Simulation summary

one O atom on free-standing monolayer 1H-WSe2 with one Se vacancy in the upper face (where it lands from above) was studied in HSE06-D3(BJ) on r2SCAN+rVV10 geometries, where its computed gap between the filled and empty levels at Γ (in a periodic sheet of 80 atoms) equals 2.00 eV.